{"compound": "CsK2TaTe4", "space_group": "Pnma, No. 62", "system": "temperature: 300, mass of: K, mass: 132.9", "method": "Boltzmann equation in r2SCAN+rVV10, with K's mass set to 132.9", "mean fractional linewidth ⟨Γ/ω⟩ at T = 300 K from the phonon BTE (r2SCAN, one element assigned a different mass) [%]": 9.23}
{"compound": "Ba2CrOsO6", "space_group": "Fm-3m", "system": "temperature: 300, mass of: Ba, mass: 40.0", "method": "Boltzmann equation in r2SCAN, with Ba's mass set to 40", "mean fractional linewidth ⟨Γ/ω⟩ at T = 300 K from the phonon BTE (r2SCAN, one element assigned a different mass) [%]": 1.20, "relative coherence contribution to the lattice thermal conductivity at 300 K (BTE, r2SCAN, one element's mass changed) [%]": 3.00, "Γ_4ph/Γ_total of heat-carrying phonons at 300 K (r2SCAN, BTE, mass of one element changed) [%]": 6.0, "Λ_50 at 300 K (phonon BTE, r2SCAN, mass of one element changed) [nm]": 32.3}
{"compound": "AuAlTe2", "space_group": "Pna2_1, No. 33", "system": "temperature: 300, mass of: Au, mass: 108.0", "method": "Boltzmann equation in r2SCAN, with Au's mass set to 108", "mean fractional linewidth ⟨Γ/ω⟩ at T = 300 K from the phonon BTE (r2SCAN, one element assigned a different mass) [%]": 23.14}
{"compound": "Ac2Ge2O7", "space_group": "P2_1/c, No. 14", "system": "temperature: 300, mass of: O, mass: 32.0", "method": "Boltzmann equation in r2SCAN, with O's mass set to 32", "mean fractional linewidth ⟨Γ/ω⟩ at T = 300 K from the phonon BTE (r2SCAN, one element assigned a different mass) [%]": 2.11, "relative coherence contribution to the lattice thermal conductivity at 300 K (BTE, r2SCAN, one element's mass changed) [%]": 21.22, "Γ_4ph/Γ_total of heat-carrying phonons at 300 K (r2SCAN, BTE, mass of one element changed) [%]": 6.2, "Λ_50 at 300 K (phonon BTE, r2SCAN, mass of one element changed) [nm]": 16.7}
{"compound": "MgBeMn2Al4Mo3O16", "space_group": "P3m1, No. 156", "system": "temperature: 300, mass of: Mo, mass: 40.0", "method": "Boltzmann equation in r2SCAN, with Mo's mass set to 40", "mean fractional linewidth ⟨Γ/ω⟩ at T = 300 K from the phonon BTE (r2SCAN, one element assigned a different mass) [%]": 0.99, "relative coherence contribution to the lattice thermal conductivity at 300 K (BTE, r2SCAN, one element's mass changed) [%]": 4.28, "Γ_4ph/Γ_total of heat-carrying phonons at 300 K (r2SCAN, BTE, mass of one element changed) [%]": 4.0, "Λ_50 at 300 K (phonon BTE, r2SCAN, mass of one element changed) [nm]": 91.6}
{"compound": "Ac2Si2O7", "space_group": "P2_1/c, No. 14", "system": "temperature: 300, mass of: Si, mass: 72.6", "method": "Boltzmann equation in r2SCAN, with Si's mass set to 72.6", "mean fractional linewidth ⟨Γ/ω⟩ at T = 300 K from the phonon BTE (r2SCAN, one element assigned a different mass) [%]": 1.73, "relative coherence contribution to the lattice thermal conductivity at 300 K (BTE, r2SCAN, one element's mass changed) [%]": 9.17, "Γ_4ph/Γ_total of heat-carrying phonons at 300 K (r2SCAN, BTE, mass of one element changed) [%]": 4.9, "Λ_50 at 300 K (phonon BTE, r2SCAN, mass of one element changed) [nm]": 38.4}
{"compound": "GaIrTeO6", "space_group": "P42nm", "system": "temperature: 300, mass of: Ir, mass: 114.8", "method": "Boltzmann equation in r2SCAN, with Ir's mass set to 114.8", "mean fractional linewidth ⟨Γ/ω⟩ at T = 300 K from the phonon BTE (r2SCAN, one element assigned a different mass) [%]": 0.91, "relative coherence contribution to the lattice thermal conductivity at 300 K (BTE, r2SCAN, one element's mass changed) [%]": 1.75, "Γ_4ph/Γ_total of heat-carrying phonons at 300 K (r2SCAN, BTE, mass of one element changed) [%]": 7.6, "Λ_50 at 300 K (phonon BTE, r2SCAN, mass of one element changed) [nm]": 61.6}
{"compound": "V2CrMnSi", "space_group": "R3m, No. 160", "system": "temperature: 300, mass of: Si, mass: 9.0", "method": "Boltzmann equation in r2SCAN, with Si's mass set to 9", "mean fractional linewidth ⟨Γ/ω⟩ at T = 300 K from the phonon BTE (r2SCAN, one element assigned a different mass) [%]": 0.10, "relative coherence contribution to the lattice thermal conductivity at 300 K (BTE, r2SCAN, one element's mass changed) [%]": 0.00, "Γ_4ph/Γ_total of heat-carrying phonons at 300 K (r2SCAN, BTE, mass of one element changed) [%]": 9.0, "Λ_50 at 300 K (phonon BTE, r2SCAN, mass of one element changed) [nm]": 210.8}